Q: What does rev-vdW-DF2 give for a bilayer of α-In2Se3-type Al2Te3 (fourfold side up) on α-In2Se3-type Al2Te3 (fourfold side down) in AbBcA AcBbA stacking (stacking order: bottom → top, anions: uppercase) (remark: not checked against measurements; sensitive to the choice of valence shells)?
A: The E − E(AbBcA BaCcB) is 98.86 meV per unit cell and the interlayer separation measured between the facing planes of atoms is 4.166 Å.